- amorphous SiO2 with 2.1 OSiMe3 and 2.1 OH per nm², one impact of a neutral 50 eV Ar atom, incident along the normal, aimed at a point 0.1 Å from the highest Si atom, on a line that passes 1.55 Å from H 1.8 Å above the top and 1.67 Å from H 1.9 Å above the top, slab at 0 K: r2SCAN molecular dynamics (remark: the total energy wasn't well conserved; one trajectory, not a mean; a learned potential made the glass) greatest recoil energy of any of the slab's O atoms 13.64 eV, greatest recoil energy of any of the slab's Si atoms 15.98 eV, greatest recoil energy of any of the slab's H atoms 1.25 eV, greatest recoil energy of any of the slab's C atoms 4.57 eV